Task: estimate the MS2 result for Ta4AlC3 [P63/mmc] (remark: the same as without the splitting, since it is a metal in MS2).
Answer: highest phonon at Γ with LO-TO splitting 728 cm⁻¹

Task: estimate the revPBE result for α-Mg (remark: the same as without the splitting, since it has no polar mode).
Answer: highest phonon at Γ with LO-TO splitting 244 cm⁻¹

Q: What does DFT (PBE) give for rhombohedral Sn$_{4}$As$_{3}$ [R$\bar{3}$m] (remark: the same as without the splitting, since it is a metal in PBE)?
A: The highest phonon at Γ with LO-TO splitting is 162 cm⁻¹.

Q: What does PBE0 give for zircon-type LuVO4 [I41/amd]?
A: The highest phonon at Γ with LO-TO splitting is 996 cm⁻¹.

Q: What does DFT (PBE) give for orthorhombic NdGaO$_{3}$ [Pnma]?
A: The highest phonon at Γ with LO-TO splitting is 632 cm⁻¹.

Task: estimate the RPBE result for CsCl-type CsBr [Pm-3m].
Answer: highest phonon at Γ with LO-TO splitting 89.5 cm⁻¹ and LO phonon at Γ 89.5 cm⁻¹
As measured, it has a zone-centre LO phonon of 112 cm⁻¹ (infrared reflectivity oscillator fit).

Q: What does PBE+D3 give for double perovskite Ba$_{2}$MgWO$_{6}$?
A: The highest phonon at Γ with LO-TO splitting is 795 cm⁻¹.

Q: What does r2SCAN meta-GGA give for CsCl-type CsI [Pm-3m]?
A: The highest phonon at Γ with LO-TO splitting is 86.0 cm⁻¹ and the LO phonon at Γ is 86.0 cm⁻¹.
When it is measured, the zone-centre LO phonon is 85 cm⁻¹ (CsCl type, infrared reflectivity oscillator fit).